DFT results

Crystal & Case & Functional & Remark & Ionization potential [eV] \\
\hline
BiSbSe₃ & free-standing 2D crystal, +1.2% biaxial strain in its plane & LDA & doubtful & 6.0 \\